First-principles data

TiMnTe2 (#164) | r²SCAN+rVV10 | volume per atom: 25 A^3/atom
tungstenite (tungsten(IV) sulfide) (#194), scheme: MBD-FI, parts: layers | HSE06 without dispersion (on r²SCAN+rVV10's structures) | E_exf (HSE06, no dispersion): -3.3 meV/Å²